Calculated properties

formula; symmetry; theory; mean nearest-neighbour (NN) distance of nickel for a coordination number of 5 [Å]
SrNiAuZn2; Cmcm; r2SCAN; 2.452